ωB97M-V//ωB97X-D3(BJ) predicts that the gas-phase fragmentation [Sc(OH)2]⁺ → [Sc(OH)]⁺ + OH (remark: not checked against measurements; unsure, as CCSD(T) disagrees) has a dissociation energy D_0 of 5.26 eV.

ωB97M-V//ωB97X-D3(BJ) gives SbCl2Br⁻(g) → SbClBr⁻(g) + Cl(g) (remark: not checked against measurements; a ground state's spin is unsure) a dissociation energy D_0 of 3.36 eV.

ωB97M-V//ωB97X-D3(BJ) gives CFI⁻(g) → CI⁻(g) + F(g) (remark: not checked against measurements) a dissociation energy D_0 of 4.86 eV.

ωB97M-V//ωB97X-D3(BJ) predicts that the gas-phase dissociation HfMe(NMe2)2⁺ → HfMe(NMe2) + NMe2⁺ (remark: not checked against measurements; the spin-orbit correction may lower a closed shell slightly too much; a ground state's spin is unsure; the ion is taken intact, though it has a lower isomer) has a dissociation energy D_0 of 7.05 eV.

ωB97M-V//ωB97X-D3(BJ) gives the gas-phase dissociation SbClBr⁺ → SbCl + Br⁺ (remark: not checked against measurements) a dissociation energy D_0 of 6.09 eV.

ωB97M-V//ωB97X-D3(BJ) predicts that F⁺ elimination from MnF2⁺ in vacuum to yield MnF (remark: not checked against measurements) has a dissociation energy D_0 of 11.89 eV.

ωB97M-V//ωB97X-D3(BJ) gives the gas-phase dissociation InMe2(OCH2CF3)⁻ → InMe(OCH2CF3)⁻ + CH3 (remark: not checked against measurements) a dissociation energy D_0 of 1.39 eV.

ωB97M-V//ωB97X-D3(BJ) predicts that the gas-phase dissociation GaMe2(OtBu)⁻ → GaMe(OtBu) + CH3⁻ (remark: not checked against measurements; the ion is at best metastable) has a dissociation energy D_0 of 3.11 eV.

ωB97M-V//ωB97X-D3(BJ) gives the gas-phase dissociation RuCl3(NH2)⁻ → RuCl3 + NH2⁻ (remark: not checked against measurements; a ground state's spin is unsure) a dissociation energy D_0 of 5.22 eV.

ωB97M-V//ωB97X-D3(BJ) gives the dissociation of CdS⁺ into Cd and S⁺ in the gas phase (remark: not checked against measurements) a dissociation energy D_0 of 3.38 eV.

ωB97M-V//ωB97X-D3(BJ) predicts that the gas-phase dissociation GeH3(SiMe3)⁺ → GeH3 + SiMe3⁺ (remark: not checked against measurements) has a dissociation energy D_0 of 0.86 eV.

ωB97M-V//ωB97X-D3(BJ) predicts that the gas-phase dissociation SnF4(SMe2)⁻ → SnF3(SMe2)⁻ (as loosely held pieces) + F (remark: not checked against measurements) has a dissociation energy D_0 of 2.75 eV.